Simulation summary

Within Stillinger-Weber (force field), Cd2SeTe (P-4m2, #115) (+1% strain applied along the [100] axis) is found to have a volume of 30.9 Å³ per atom.
Within LDA, CrSCl (Pmmn, #59) is found to have a largest spin moment on one atom of 2.667 μB, a magnetocrystalline anisotropy (positive for an easy axis) of -0.016 meV/atom, a magnetocrystalline anisotropy per volume (positive for an easy axis) of -0.136 MJ/m³ and an orbital moment of the most magnetic element of -0.026 μB.
Within r2SCAN+rVV10, Nb2WRe5 (Imm2, #44) is found to have a computed band gap of 0.00 eV.
Within PBEsol, Ti5RuFe4 (P4/mmm) (+1.6% uniaxial strain along [110]) is found to have a density of states within about 0.2 eV of the Fermi level of 0.340 states/eV per atom, an energy relative to the unstrained cell of 2.245 meV/atom and a uniaxial stress, positive in tension of 3.803 GPa.
NaAlSe2 (I-42d, #122) was studied in r2SCAN, where its electron effective mass equals 0.24 electron masses.
CaSnSb2O8 (C2/m, #12) was studied in HSE06, where its computed band gap equals 2.48 eV.
Ti2PdNiSi4 (Pm, #6) (under uniaxial strain of -3.6% in the [010] direction, other dimensions fixed) was studied in PBEsol, where its density of states within about 0.2 eV of the Fermi level equals 0.389 states/eV per atom, its energy relative to the unstrained cell equals 16.83 meV/atom and its uniaxial stress, positive in tension equals -11.62 GPa.
Cu2MnSbS4 (Fmm2, #42) (120° magnetic spiral) was studied in WC, where its density of states within about 0.4 eV of the Fermi level equals 0.425 states/eV per atom and its largest spin moment on one atom equals 3.394 μB.